{"formula": "tetragonal Ba2YBiO6", "sg": "P4/mmm", "xc": "HSEsol", "computed smallest direct gap [eV]": 1.862}
{"formula": "Bi2GaTlO6", "sg": "P-6m2", "xc": "PBE0@PBE", "computed smallest direct gap [eV]": 3.660}